Q: What does HSE06 give for triclinic ordered Mo0.25W0.75Rh2 in P-1?
A: The calculated E_gap is 0.00 eV.

Task: estimate the r2SCAN result for YTeS in Cm (remark: doubtful).
Answer: hole effective mass mh* harmonically averaged over directions 1.042 m_e

Q: What does SevenNet-0 (machine-learned potential) give for trigonal In3Ga3N5As in P3m1?
A: The c44 is 29.79 GPa, the Poisson's ratio from the Hill-averaged bulk and shear moduli is 0.330, the empirical-model Hv is 4.918 GPa, the longitudinal acoustic velocity (polycrystalline average) is 4.579 km s⁻¹, the speed of sound (shear waves, polycrystal) is 2.308 km s⁻¹ and the θD^el is 307.0 K.

Task: estimate the HSE06 result for orthorhombic CdAl2O4 (cadmium aluminum oxide) in Imma (+1.5% biaxial strain in the (001) plane).
Answer: longest center-to-vertex distance in the Al coordination polyhedron 2.074 angstrom and (001) out-of-plane strain -1.319 %